Calculations on rutile TiO2 with 2 Ce for Ti in 8 formula units (one quasi-random cell, stress-free, space group P1, the ideal rutile cell's axes a ≤ b, single domain at 0 K and fixed strain) with LDA (remark: the same calculation in r2SCAN+rVV10 missed its lab check; the rutile cell is partly reconstructed; the cell is polar, so this may be a frozen ferroelectric's response; undoped rutile TiO2 comes out much too soft) yield a differential permittivity along a averaged over fields from −1 to +1 MV/cm of 67.5, an electric-field-induced polarisation at 1 MV/cm along the stiffer of the ±a directions of 5.66 μC/cm2, a capacitive energy density at an a-axis electric field of 1 MV/cm with the stiffer polarity of 2.80 J/cm³, a ΔPa at E = 1 MV/cm (softer polarity) of 6.11 μC/cm2 and an energy storage density at 1 MV/cm along the a axis, in the softer sense of 3.09 J/cm³.

Calculations on the electron-induced loss of a singly charged fluorine cation from gas-phase NbF5(AsH3) leaving neutral NbF4(AsH3) and 2 free electrons with B2GP-PLYP-D3(BJ)//ωB97X-D3(BJ) (remark: not checked against measurements) yield a thermochemical reaction threshold ΔE(0 K) of 22.72 eV.